With r2SCAN+rVV10, we obtain for triclinic Ag8Cd4Si4Te7Se8S [P1, no. 1] a bulk modulus of 47 GPa.